Calculated properties

According to GGA-PBEsol, Sc₃Y₃AlN₇ (Cm) has a volume of 12.2 Å³/atom.
According to r²SCAN, Li₄HfCO₆ (C2) (pressure: 16 GPa) has a volume of 8.9 Å³/atom.
According to GGA-PBE, Lu₂TaNbO₈ (C2) has a volume of 12.2 Å³/atom.
According to GGA-PBEsol, Si₂GeC (P4̄m2) has a volume of 15.0 Å³/atom.